Computed values

Compound & Space group & System & Functional & Remark & Result \\
\hline
α-Al2O3 & R-3c & Mn_i center, defect conc. 1E20/cm3, q = +3, 2 unpaired e⁻, directional avg., excl. free-carrier scattering & PBEsol (partly with r2SCAN force constants) + T-matrix and Boltzmann transport & the same calculation in r2SCAN missed its lab check on dopants that give free carriers; the defect's scattering is probably a little low; leaves out scattering by the defect's spin or reorientation & LTC at 300 K with the defect modelled as massless and altering only the interatomic force constants 27.7 W m-1 K-1 \\
formation of Al(N(CH3)2)3F* and RuF4* from Al(N(CH3)2)3* and RuF5* on the Al/Ru termination of RuAl(110) & - & - & harmonic transition-state theory on RPBE//rev-vdW-DF2 & the barrier may be far too high, as the top wasn't joined to the reactant; no saddle, as the path falls straight to the products; further bonds break past the saddle & 200 °C forward rate constant per site at unit coverages, log10(k/s⁻¹) 9.0; 300 °C forward rate constant per site at unit coverages, log10(k/s⁻¹) 9.8; 400 °C forward rate constant per site at unit coverages, log10(k/s⁻¹) 10.3; log10 of the reverse rate coefficient in s⁻¹ per surface site at 300 °C, for unit coverages of the reacting species 0.7 \\
H2(ads) → 2 H(ads) on Al/Rh-terminated RhAl(110), Cl precoverage 6.9 nm⁻² & - & simulation cell of 1.01 nm² in the surface plane & r2SCAN+rVV10//rev-vdW-DF2 & not checked against measurements & reaction energy with each species adsorbed separately -0.54 eV \\
a bilayer of HfSSe (Se-Hf-S from the bottom) on HfSe2 in AbC AcB stacking & - & sites lettered from the bottom, anions in capitals, strained to a common lattice & optB86b-vdW & not checked against measurements & potential step ΔV (upper minus lower vacuum) 109.1 mV; wavenumber of the rigid-layer shear mode 12.6 cm⁻¹; rigid-layer breathing mode frequency 28.0 cm⁻¹ \\
β-ZrF4(100) with one ZrF4 adunit & - & reaction Zr(NMe3)* + 4 F* → ZrF4(NMe3)(g) at the added Zr atom (originally bonded to 6 F), lateral cell area of 1.54 nm² & ωB97M-V//r2SCAN+rVV10 & not checked against measurements & ΔE_des of the etch product 2.37 eV \\
CH3OH(ads) on Rh(111) precovered with cyclopentadienyl (Cp) groups at 1.9 per nm² & - & simulation cell of 1.57 nm² in the surface plane & rev-vdW-DF2 & - & maximum C-H bond length within the adsorbate 1.11 angstrom; r(C–O) within the adsorbate 1.43 angstrom; r(O–H) within the adsorbate 0.99 angstrom \\
reactant complex of the gas-phase ligand exchange AlH(CH3)2 + Al(N(CH3)2)3 → AlH(N(CH3)2)(CH3) + Al(N(CH3)2)2(CH3) & - & calculated as a singlet & ωB97X-D3(BJ) & - & distance between the Al and C atoms that become bonded in the reaction 3.86 angstrom; MBO of the Al–C bond that forms in the reaction 0.00 \\
bare m-ZrO2(-111) surface & - & ordered monolayer of the thiol C4H10S (R-SH → RS* + H*, R = butyl, H* on a surface anion), molecular coverage 4.51 nm⁻², 2 per periodic cell & optB88-vdW on rev-vdW-DF2 geometries & this kind of calculation missed its lab check; such changes were mostly too negative; protons moved, so the layer isn't quite the equation's product & work function shift relative to the uncoated surface, from the vacuum potential step in the absence of band bending -1.38 eV \\